Computed values

* a free-standing (111) film of 6 cation layers cut from cubic (fluorite, Fm-3m) CeO2, 1×2 cell, bare, doped with 1 Zr for Ce per 102 Å² cell, dopants in the outermost cation layer: r2SCAN+rVV10 (remark: this method missed its lab check) segregation energy from the film's middle (negative if favorable) 0.147 eV per Zr